Computed values

With DFT (PBEsol), we obtain for LaCoH6 (R-3m) (-0.5% biaxial strain in the (0001) plane) a lowest optical phonon frequency at Γ (imaginary shown as negative) of 106.3 cm^-1, a ⟨ε$_∞$⟩ of 8.529, an isotropically averaged refractive index n(λ → ∞) of 2.920 and a linear birefringence (e-ray index minus o-ray index) of 0.053.
With DFT (PBEsol), we obtain for chalcopyrite magnesium silicon diphosphide a lowest optical phonon frequency at Γ (imaginary shown as negative) of 114.5 cm^-1, an isotropic average of the lattice thermal conductivity tensor at 300 K of 17.61 W m⁻¹ K⁻¹, a κ$_{lat}$ ⊥ c at 300 K of 18.10 W m⁻¹ K⁻¹, a κ$_{ph}$ ∥ c at 300 K of 16.64 W m⁻¹ K⁻¹ and an average κ$_L$ at 300 K (isotopically pure) of 17.96 W m⁻¹ K⁻¹.
Calculations on GaIr$_2$Hf (I4/mmm, no. 139) ((001)-plane biaxial strain: -2.4%, cell clamped out of plane) with r2SCAN meta-GGA yield a lowest optical phonon frequency at Γ (imaginary shown as negative) of 134.0 cm^-1.
Calculations on AuTi$_3$N (Pm$\bar{3}$m, no. 221) with DFT (PBEsol) yield a lowest optical phonon frequency at Γ (imaginary shown as negative) of 134.6 cm^-1.